## Ru substituting for Si at the coincidence interface of C54 TiSi2(001) with bcc Ta(110), one solute atom per 1.18 nm², matched at 6:15 surface cells, rotated by 10.7°, Ta strained by 1.6% and 0.2%, with a the shortest axis and c the longest
DFT (r2SCAN) results
remark: not checked against measurements; an idealized interface, with no sites tried inside the Ta; the conductor would break within itself first
free-surface segregation energy from a substitutional site in bulk TiSi₂ (negative if bound), solute on the TiSi₂ fracture surface: -2.33 eV

## gaseous BMe3(NHMe2), name: (dimethylamine)trimethylboron
binary-encounter-Bethe (BEB) theory on G0W0 levels//ωB97X-D3(BJ) results
remark: not checked against measurements
energy of the electron-impact ionisation cross-section maximum: 71 eV